Simulation summary

bare W(110), reaction Mo(CO)6 → Mo(CO)5* + CO* at a full inhibitor layer of octylphosphonic acid (bound by OctPO3H2 → PC8H18O3* + ½ H2; 5.4 per nm²), less one molecule per cell,, 1.48 nm² cell by r2SCAN+rVV10 (remark: not checked against measurements; the inhibitors move aside, over an unknown barrier; the reference layer relaxed to a lower form; the top may be a constrained point on the way into the layer) => transition-state level, with the zero of energy at the separated reactants 3.67 eV, ΔETS = ETS(with inhibitor) − ETS(without inhibitor), best site on each surface 9.27 eV
amorphous SiO₂ with 4.1 OH/nm², reaction O-[C4H12NSi]* + MoOF4 → O-MoOF3* + [C4H12NSi]F at a full inhibitor layer of bis(dimethylamino)dimethylsilane (bound by SiMe2(NMe2)2 + H* → SiC4H12N* + C2H7N; 2.1 per nm²), A = 1.45 nm² per cell by rev-vdW-DF2//r2SCAN+rVV10 (remark: not checked against measurements; one patch of a glass that a learned potential made; the slab has a lower form) => transition-state level, with the zero of energy at the separated reactants 1.15 eV, surface reaction barrier starting from the adsorbed state 2.06 eV, reaction energy from the separated reactants to the adsorbed products 0.21 eV, ΔE, separated reactants → separated products 0.15 eV
hydrogenated amorphous silicon-carbon alloy (a-SiC:H) with 42 at.% H (model composition Si₄₀C₄₄H₆₀), reaction Si-H + HCl → Si-Cl + H2 of one molecule with one Si-H bond, for one representative 1.48 Å bond, attacked Si with Si–H 1.48 Å and Si–C 1.92, 1.93 and 2.03 Å, leaving H bonded to 1 Si by rev-vdW-DF2 on r2SCAN+rVV10 geometries (remark: barely checked against measurements; the glass is a bond-switching model; probably about 0.2 eV too low, to judge by coupled cluster on molecules) => ΔE‡ (relative to the separated gas molecule and glass) 1.68 eV, reaction barrier measured from the molecule's most stable state beside the bond 1.34 eV
amorphous HfO₂ with 6.7 OH/nm², reaction [C11H19O2]* + HfCp(NMe2)3 → NMe2* + [C11H19O2]Hf(C5H5)(NMe2)2* (HfCp(NMe2)3 = (cyclopentadienyl)tris(dimethylamido)hafnium) at a full inhibitor layer of 2,2,6,6-tetramethyl-3,5-heptanedione (enol) (bound by Hthd + OH* → C11H19O2* + H2O; 1.7 per nm²), A = 1.19 nm² per cell by rev-vdW-DF2//r2SCAN+rVV10 (remark: not checked against measurements; from a constrained structure, not a true saddle; one patch of a glass that a learned potential made) => transition-state level, with the zero of energy at the separated reactants 4.09 eV, surface reaction barrier starting from the adsorbed state 4.76 eV
pristine Mo(110), reaction MoCl5 → MoCl4* + Cl* at a full inhibitor layer of butylphosphonic acid (bound by BuPO3H2 → PC4H10O3* + ½ H2; 5.9 per nm²), less one molecule per cell,, A = 1.54 nm² per cell by optB88-vdW//r2SCAN+rVV10 (remark: not checked against measurements; an unconfirmed saddle; the inhibitors move aside, over an unknown barrier; the reference layer relaxed to a lower form) => transition-state level, with the zero of energy at the separated reactants -0.75 eV
a-Na₂Si₂O₅, reaction Na-O + H2O → Na-OH + H-O of one molecule with one Na-O bond, single typical site, bond length 2.33 Å, first shell of target Na: 5 O, of leaving O: 1 Si and 3 Na, angles to the bond at O: 94°, 101°, 113° by r2SCAN+rVV10 (remark: barely checked against measurements; a learned potential made the glass; other bonds change too; probably about 0.2 eV too low, to judge by coupled cluster on molecules; the search is unsure in glasses with a metal; the attacked bond doesn't fully break) => ΔE‡ (relative to the separated gas molecule and glass) 0.51 eV, reaction barrier measured from the molecule's most stable state beside the bond 1.39 eV
Ru(0001) with 1 ML of H in fcc hollow sites, reaction HfCp(NMe2)3 → C11H22HfN3* + H* (by C-H scission; HfCp(NMe2)3 = (cyclopentadienyl)tris(dimethylamido)hafnium), A = 1.01 nm² per cell by optB88-vdW//r2SCAN+rVV10 (remark: r2SCAN+rVV10 missed its lab check on barriers) => transition-state level, with the zero of energy at the separated reactants 0.20 eV
amorphous Al₂O₃ with 7.2 OH/nm², reaction O-H* + MoO2Cl2 → O-MoO2Cl* + HCl at a full inhibitor layer of iodoethane (bound by EtI + H* → C2H5* + HI; 4.5 per nm²), A = 1.11 nm² per cell by HSE06-D3(BJ)//r2SCAN+rVV10 (remark: not checked against measurements; a higher saddle may lie on the way; an unconfirmed saddle; one patch of a glass that a learned potential made; the slab has a lower form) => transition-state level, with the zero of energy at the separated reactants -0.53 eV, surface reaction barrier starting from the adsorbed state 0.53 eV
amorphous Si3N4 with 4.3 NH2 and 4.3 NH per nm², reaction [C3H4F3S]* + MoCl5 → Cl* + [C3H4F3S]MoCl4 at a full inhibitor layer of CF3C2H4SH (bound by CF3C2H4SH + NH2* → C3H4SF3* + NH3; 3.4 per nm²), 1.16 nm² cell by r2SCAN+rVV10 (remark: not checked against measurements; an unconfirmed saddle; its edge-sharing tetrahedra may be unusually reactive; one patch of a glass that a learned potential made; the slab has a lower form) => transition-state level, with the zero of energy at the separated reactants 0.68 eV, surface reaction barrier starting from the adsorbed state 1.35 eV
SiBCN (amorphous, 8 at% H, model formula Si₂₈B₂₄N₅₄C₈H₁₀), reaction Si-N + H2 → Si-H + H-N of one molecule with one Si-N bond, single 1.97 Å bond chosen for low ETS, 4 N around the attacked Si, 1 B and 3 Si around the leaving N, whose other bonds make 82°, 106° and 126° with this one by r2SCAN+rVV10 (remark: barely checked against measurements; the glass is a bond-switching model; this glass's gap and easiest reactions may be those of defects; probably about 0.2 eV too low, to judge by coupled cluster on molecules) => ΔE‡ (relative to the separated gas molecule and glass) 0.81 eV, reaction barrier measured from the molecule's most stable state beside the bond 0.93 eV
hydrogenated amorphous silicon carbon nitride (SiCN:H) with 39 at.% H (model composition Si₃₆N₂₂C₂₈H₅₄), reaction Si-CH3 + H2S → Si-SH + CH4 of one molecule with one Si-CH3 bond, scissile bond of 1.87 Å chosen to give a low-energy transition structure, attacked Si center bearing 1 N and 3 C, departing C bearing 3 H and 1 Si, angled 111°, 111° and 112° from that bond by rev-vdW-DF2 on r2SCAN+rVV10 geometries (remark: barely checked against measurements; the glass is a bond-switching model; probably about 0.2 eV too low, to judge by coupled cluster on molecules; the highest of 2 saddles; a higher saddle may lie on the way) => ΔE‡ (relative to the separated gas molecule and glass) 1.25 eV, reaction barrier measured from the molecule's most stable state beside the bond 1.54 eV
bare (100) face of TiN, reaction [C5H7O2]* + MoCp2H2 → H* + [C5H7O2]MoH(C5H5)2* (MoCp2H2 = bis(cyclopentadienyl)dihydridomolybdenum) at a full inhibitor layer of acetylacetone (enol) (bound by Hacac → C5H7O2* + ½ H2; 3.4 per nm²), A = 1.78 nm² per cell by optB88-vdW//r2SCAN+rVV10 (remark: not checked against measurements; a structure isn't fully relaxed; from a constrained structure, not a true saddle) => transition-state level, with the zero of energy at the separated reactants 5.39 eV, surface reaction barrier starting from the adsorbed state 6.11 eV
clean C54-TiSi₂(001), reaction Ru(tmm)(CO)3 → Ru(tmm)(CO)2* + CO* (Ru(tmm)(CO)3 = tricarbonyl(trimethylenemethane)ruthenium) at a full inhibitor layer of pyridine (bound by pyridine → C5H4N* + H*; 3.8 per nm²), A = 1.57 nm² per cell by optB88-vdW//r2SCAN+rVV10 (remark: not checked against measurements; from a constrained structure, not a true saddle; the slab has a lower form; the top may be a constrained point on the way into the layer) => transition-state level, with the zero of energy at the separated reactants 1.74 eV, ΔETS = ETS(with inhibitor) − ETS(without inhibitor), best site on each surface 3.93 eV
2×1 reconstruction of the clean Si(001) surface, reaction NH3(g) → NH2* + H* (dissociative adsorption) at neighbouring atoms of two dimers in one row (bare Ge and bare Ge), A = 2.36 nm² per surface cell by RPBE//r2SCAN+rVV10 (remark: r2SCAN+rVV10 missed its lab check on barriers; a state with two lone dangling bonds may have a lower, spin-polarized form) => ΔE‡ measured from the infinitely separated reactants 0.55 eV, reverse activation energy 0.70 eV
Cu₂O(100) model of the Cu native oxide, with 5.6 bridging OH sites per nm², reaction Ru(tmm)(CO)3 → Ru(tmm)(CO)2* + CO (Ru(tmm)(CO)3 = tricarbonyl(trimethylenemethane)ruthenium) at a full inhibitor layer of (dimethylamino)trimethylsilane (bound by SiMe3(NMe2) + H* → SiC3H9* + C2H7N; 2.8 per nm²), A = 1.43 nm² per cell by HSE06-D3(BJ)//r2SCAN+rVV10 (remark: not checked against measurements; from a constrained structure, not a true saddle) => transition-state level, with the zero of energy at the separated reactants 3.44 eV, surface reaction barrier starting from the adsorbed state 3.82 eV, ΔETS = ETS(with inhibitor) − ETS(without inhibitor), best site on each surface 2.42 eV
porous OSG low-k dielectric (SiCOH) with Si:CH3 = 3:2 (represented by Si₂₇C₁₈O₄₅H₅₄), reaction Si-O + HBr → Si-Br + H-O of one molecule with one Si-O bond, one bond chosen as representative, 1.62 Å long, coordination 4 O at the attacked Si and 2 Si at the leaving O, angle at that O 141° by r2SCAN+rVV10 (remark: barely checked against measurements; the glass is a bond-switching model; probably about 0.2 eV too low, to judge by coupled cluster on molecules) => ΔE‡ (relative to the separated gas molecule and glass) 1.18 eV, reaction barrier measured from the molecule's most stable state beside the bond 1.52 eV
amorphous TiO2 with 4.1 OH per nm², reaction Ru(tmm)(CO)3 → Ru(tmm)(CO)2* + CO (Ru(tmm)(CO)3 = tricarbonyl(trimethylenemethane)ruthenium) at a full inhibitor layer of butanethiol (bound by BuSH + OH* → C4H9S* + H2O; 2.7 per nm²), less one molecule per cell,, 1.46 nm² cell by HSE06-D3(BJ)//r2SCAN+rVV10 (remark: not checked against measurements; from a constrained structure, not a true saddle; one patch of a glass that a learned potential made) => transition-state level, with the zero of energy at the separated reactants 1.25 eV, surface reaction barrier starting from the adsorbed state 1.94 eV, ΔETS = ETS(with inhibitor) − ETS(without inhibitor), best site on each surface 0.45 eV
pristine Cu(111), reaction RuO4 → RuO3* + O* at a full inhibitor layer of benzotriazole (bound by benzotriazole → C6H4N3* + ½ H2; 4.7 per nm²), A = 1.48 nm² per cell by optB88-vdW//r2SCAN+rVV10 (remark: not checked against measurements; the inhibitors move aside, over an unknown barrier; the top may be a constrained point on the way into the layer) => transition-state level, with the zero of energy at the separated reactants 0.83 eV, ΔETS = ETS(with inhibitor) − ETS(without inhibitor), best site on each surface 2.73 eV